Calculations on Ir substituting for one Ru atom at a depth of 4.6 Å in Ru(101̄0) with rev-vdW-DF2 yield a h_Ir above the clean-surface top atomic plane of -4.59 Å, an Ir off-centering distance of 0.00 Å, a nearest Ir–Ru separation of 2.66 Å, a q_Bader(Ir) of -0.37 e and a largest host-lattice atomic displacement u_max of 0.01 Å.

Calculations on Ir_Si in WSi₂(112) (tetragonal phase, Si termination, depth 0.5 Å) with rev-vdW-DF2 yield a h_Ir above the clean-surface top atomic plane of -0.22 Å, an Ir off-centering distance of 0.31 Å, a nearest Ir–Si separation of 2.35 Å, a nearest Ir–W separation of 2.73 Å, a q_Bader(Ir) of -1.18 e and a largest host-lattice atomic displacement u_max of 0.40 Å.